According to hybrid DFT (HSE06), Re at the Al position (Re_{Al}) in corundum (Al2O3) (charge -1, spin 1/2, about C1 symmetry, nucleus: Al with 6 O at 1.81 to 1.99 Å, 3.51 Å from the atom with the most spin) (remark: the isotropic part lacks core polarization) has a smallest-magnitude principal value of the ²⁷Al hyperfine tensor of 5.86 MHz, a principal ²⁷Al hyperfine coupling of second-largest magnitude of 5.97 MHz and a principal ²⁷Al hyperfine coupling of largest magnitude of 8.31 MHz.
According to hybrid DFT (HSE06), O at the N position adjacent to Si at the Al position (O_{N}–Si_{Al}) in wurtzite AlN (P6_3mc, No. 186) (charge +1, spin 1/2, about Cs symmetry, nucleus: Al with 4 N at 1.87 to 1.92 Å, 3.02 Å from the atom with the most spin, mean of 2 alike) (remark: this charge is never the stable one; the isotropic part lacks core polarization) has a smallest-magnitude principal value of the ²⁷Al hyperfine tensor of 28.4 MHz, a principal ²⁷Al hyperfine coupling of second-largest magnitude of 28.5 MHz and a principal ²⁷Al hyperfine coupling of largest magnitude of 33.7 MHz.